Ru(0001), with a quarter layer of O in hcp hollows (2×2), reacted Si2Cl6 (split into Cl4Si2 (on O and Ru) and 2 × Cl (on Ru)), coverage 0.99 per nm² by r²SCAN on r²SCAN+rVV10 geometries (remark: other products may be lower) => work function of the adsorbate-covered surface 5.27 eV
adsorbate-free Mo(110), intact adsorbed MoF6, surface concentration Γ = 0.89 nm⁻² by r²SCAN on r²SCAN+rVV10 geometries (remark: at best metastable, as a reacted form is lower) => work function of the adsorbate-covered surface 5.42 eV
(2×2) phase of fcc-site O on Ir(111) at 1/4 ML coverage, intact adsorbed CO, surface concentration Γ = 0.98 nm⁻² by r²SCAN on r²SCAN+rVV10 geometries => work function of the adsorbate-covered surface 5.85 eV
clean (110)-oriented RuAl surface, intact adsorbed CoCp2, surface concentration Γ = 1.00 nm⁻² by r²SCAN on r²SCAN+rVV10 geometries (remark: partly dissociated, with a bond stretched by over 18%; at best metastable, as a reacted form is lower) => work function of the adsorbate-covered surface 3.59 eV
bare NiSi (010) substrate (Pnma axes, b < a, c), intact adsorbed acetylacetone (enol), surface concentration Γ = 0.89 nm⁻² by r²SCAN on r²SCAN+rVV10 geometries (remark: the thin slab distorts; the surface is metastable, as it has a lower form) => work function of the adsorbate-covered surface 3.84 eV
bare W(110), reacted acetic acid (split into C2H4O (on W) and O (on W)), coverage 0.88 per nm² by r²SCAN on r²SCAN+rVV10 geometries (remark: other products may be lower) => work function of the adsorbate-covered surface 4.28 eV
adsorbate-free Rh(111), intact adsorbed acetone, surface concentration Γ = 1.01 nm⁻² by r²SCAN on r²SCAN+rVV10 geometries => work function of the adsorbate-covered surface 4.62 eV